DFT results

crystal, method, calculated least direct gap [eV], density [g/cm³], energy above competing phases [meV/atom]
melilite-type Ba2Ge2MgO7, DFT-HSE06, 5.66, 4.71, -19